CoCr5S8 (space group I-4m2)
functional: r2SCAN meta-GGA
energy of the lowest non-ferromagnetic order relative to the ferromagnetic state: -47 meV per magnetic atom

HKMnO (space group No. 9)
functional: r2SCAN+rVV10
energy of the lowest non-ferromagnetic order relative to the ferromagnetic state: -184 meV per magnetic atom

Al2Cr2S5 (space group P1)
functional: r2SCAN meta-GGA
energy of the lowest non-ferromagnetic order relative to the ferromagnetic state: -57 meV per magnetic atom

CaMn2PtO6 (space group Cmmm)
functional: r2SCAN+U
energy of the lowest non-ferromagnetic order relative to the ferromagnetic state: 12 meV per magnetic atom